Bi5 In1 Sr2 (Cmmm) by rVV10 → bulk elastic modulus 39 GPa
Cd2 Hg1 Te3 (Imm2) by Stillinger-Weber (force field) → bulk elastic modulus 42 GPa
Mn1 Ni4 Sc1 (F-43m) by SevenNet-0 (machine-learned potential) → bulk elastic modulus 158 GPa
Mo3 Ti1 (Fm-3m) by PET-OMat-S (machine-learned potential) → bulk elastic modulus 214 GPa
Co3 Re1 (P6<sub>3</sub>/mmc), on the lattice of ReIr3 by PBEsol → bulk elastic modulus 36 GPa
Fe1 Ni2 Ta1 (P4/mmm) by PET-OMat-S (machine-learned potential) → bulk elastic modulus 195 GPa
Nb2 O7 V2 (C2/m) by PET-OMat-S (machine-learned potential) → bulk elastic modulus 93 GPa
Ge4 Si7 Sn1 (P3m1) by GFN1-xTB (tight binding) → bulk elastic modulus 77 GPa
Co2 Er1 Zr1 (P4/mmm) by MACE-MPA-0 (machine-learned potential) → bulk elastic modulus 108 GPa
As1 Hf6 P3 Sc2 (Amm2) by PET-OMAD-S (machine-learned potential) → bulk elastic modulus 128 GPa
SnAl2C (R-3m) by PBEsol → bulk elastic modulus 104 GPa
Al4 Pd1 Pt5 Sr2 (Cmmm) by PET-OMat-S (machine-learned potential) → bulk elastic modulus 114 GPa
Cd5 Hg2 Se7 (R3m) by Stillinger-Weber (force field) → bulk elastic modulus 53 GPa
TaNb2Cr4Mo (Pmmm) by r2SCAN → bulk elastic modulus 224 GPa
Al4 As3 P1 (Amm2) by PBEsol → bulk elastic modulus 76 GPa
Au1 Co1 S2 (R-3m) by MACE-MPA-0 (machine-learned potential) → bulk elastic modulus 92 GPa
Fe3 S4 Zn1 (P-43m) by WC (remark: not the ground state; doubtful) → bulk elastic modulus 85 GPa
Pd1 Sn3 Sr1 (I4mm) by PBEsol → bulk elastic modulus 65 GPa
Ag1 Au1 K2 Se2 (C2/m) by r2SCAN → bulk elastic modulus 18 GPa
AlGaWO6 (P-31c) by PBEsol → bulk elastic modulus 208 GPa
Cd1 Cu4 S6 Sn1 (P2/m) by PBEsol → bulk elastic modulus 91 GPa
Au1 Ta2 (C2/m) by r2SCAN → bulk elastic modulus 196 GPa
Cd1 Cr2 Ge1 O6 (R3) by PBEsol → bulk elastic modulus 204 GPa
Cu1 Pd1 (Pmmn) by EAM (force field) → bulk elastic modulus 154 GPa